Calculated properties

With HSE06, we obtain for a silicon-for-zinc substitution (Si_Zn) in rhombohedral ZnInGaO₄ in R3m (ordered host, defect in charge state +2) (remark: its small supercell probably lowers the symmetry) a Si self-force constant along the softest principal axis of 35.1 eV/Å², a middle eigenvalue of the on-site force-constant matrix of Si of 41.2 eV/Å² and an on-site IFC of Si (stiffest axis) of 41.3 eV/Å².